Computed values

[DFT (r2SCAN)] interstitial Ga atom in the vicinity of the a-HfO₂/a-In₃GaZn₂O₈ interface, 3.5 Å into the amorphous HfO2 from interface 1, bonded to 5 O at charge +3, bonded to 1 Hf + 3 O at charge +1, Fermi level at the VBM of amorphous In3GaZn2O8, against α-Ga (remark: one site in one model; not converged with the cell's size; not checked against measurements): E^f (q = +3) = -4.71 eV, E^f (q = +2) = -2.28 eV, E^f (q = +1) = -0.84 eV
[TASK on r2SCAN+rVV10 geometries] ferroelectric o-phase (Pca21) Hf₀.₅Zr₀.₅O₂ (001) layer between two grounded C-terminated TaC (111) contacts, 8 cation planes thick, ordered alloy, rock-salt TaC strained to fit the film, single domain, polarization counted from cubic fluorite (remark: not checked against measurements; an electrode reconstructed; an interface reacted): electric field across the film thickness (negative when opposing the polarisation) = 3.2 MV/cm